DFT results

Formula & Space group & Case & Method & Total magnetic moment per atom [μB per atom] \\
\hline
MoMn2O6 & P-31m & - & PBEsol & 0.46 \\
Zr$_{2}$VS$_{2}$Se$_{4}$ & P3m1, No. 156 & - & r²SCAN+D3(BJ)+SOC & 0.12 \\
D022 VPd$_{3}$ & I4/mmm, No. 139 & +3% [100]/[001] shear strain & GAM & 0.47 \\
CrGe & P2$_{1}$3, No. 198 & - & HISS & 1.94 \\